Simulation summary

Crystal & Space group & System & Method & Remark & Lowest ω_opt(Γ) (< 0 if imaginary) [cm^-1] \\
\hline
MgCd₂SSe₂ & #44 & -3.6% equibiaxial strain in (001), other strain components zero & LDA & doubtful & 31.10 \\